DFT results

Compound & Symmetry & System & Theory & Remark & Result \\
\hline
monoclinic MgY$_3$Cu$_8$ & Cm & neutral copper monovacancy ($\mathrm{V_{Cu}}$) (site 4 of 4), 36-atom supercell, elemental reference states & PET-OMAD-S (machine-learned potential) & - & formation energy 1.23 eV \\
cubic CaLaAuCu & F-43m & - & vdW-DF3-opt1 & - & density of states within about 0.4 eV of the Fermi level 0.659 states/eV per atom \\
tetragonal Zr$_3$TiPt$_4$Pd$_8$ & I4/mmm & - & r2SCAN meta-GGA & - & density 12.85 g/cm³; mean distance to the nearest neighbour 2.776 Å; lattice constant a 7.915 Å; lattice constant c 8.056 Å; mean distance from Zr to its 12 nearest neighbours 2.823 Å; mean distance from Ti to its 12 nearest neighbours 2.790 Å \\
trigonal Y$_3$NiAl$_3$Ge$_2$ & P31m & neutral yttrium monovacancy ($\mathrm{V_{Y}}$), 27-atom supercell, elemental reference states & r2SCAN meta-GGA & - & formation energy 3.11 eV \\
monoclinic silver chromium thiophosphate & P2/c & free-standing 2D crystal, 1L nanosheet & r2SCAN+rVV10 & not the ground state & ionization potential 6.28 eV \\
rhombohedral Ti$_3$CrN$_4$ & R-3m & - & PET-OMat-S (machine-learned potential) & without LO-TO splitting & highest zone-center phonon 570 cm-1 \\
tetragonal Zr$_2$Sn(100) slab & I4/mmm & 9.3 Å thin film & r2SCAN meta-GGA & - & calculated band gap 0.00 eV \\
tetragonal TiMoC(110) slab & I4$_1$md & 7.5 Å thin film & r2SCAN meta-GGA & - & mean distance to the nearest neighbour 2.038 Å; distance between the film's outermost nuclei 5.953 Å; shortest distance between two atoms 1.968 Å \\
D019 WIr$_3$ & - & nickel atom occupying an iridium lattice site ($\mathrm{Ni_{Ir}}$), 1 in every 18 substituted & PET-OMat-S (machine-learned potential) & - & substitution energy 0.47 eV \\
cubic Ba$_2$GaSn$_6$ & Fm-3m & - & HSE06 hybrid DFT & - & calculated band gap 0.00 eV \\
cubic Y$_2$RhPd(110) slab & Fm-3m & 7.3 Å thin film & r2SCAN meta-GGA & - & surface energy 1.25 J/m2 \\
orthorhombic Ga$_3$NP$_2$ & Imm2 & - & r2SCAN+rVV10 & - & volume 16.8 Å³/atom \\